DFT results

Formula  Case  Method  Remark  Hf 4f7/2 core ionization energy (relative to the vacuum level of the surface with no adsorbate, calibrated using one experimental peak) [eV]
amorphous HfO₂ surface at a coverage of 6.7 F atoms per nm²  surface Hf atom (bonded to 7 O, and to Cl of the adsorbate; 3.8 Å below the adsorbate-free surface's top heavy atom) beside intact adsorbed BCl3, surface concentration Γ = 0.84 nm⁻²  HSE06 ΔSCF on r2SCAN+rVV10 geometries  its lab check passed, but had no case like this; one small patch, and a learned potential made the glass; the surface is metastable, as it has a lower form; its calibration, in a metal, may not carry over; less sure for a transition metal in a compound  22.60